Computed values

## 4H-SiC [P6_3mc], S replacing C, 4H polytype, C(h) site, q = +1, S = 1/2, symmetry ~Cs
hybrid DFT (HSE06) results
total carbon spin population: 0.27 electrons
total sulfur spin population: 0.03 electrons
total silicon spin population: 0.71 electrons